{"compound": "Mg2Sb2O7", "space_group": "P-1", "method": "SevenNet-0+D3(BJ) (machine-learned potential)", "remark": "doubtful", "volume [Å³/atom]": 12.4}
{"compound": "Co2NiAl", "space_group": "Fm-3m", "method": "HSE", "density of states within about 0.2 eV of the Fermi level [states/eV per atom]": 0.342, "spin polarisation near the Fermi level [%]": -22.56, "largest spin moment on one atom [μB]": 1.325}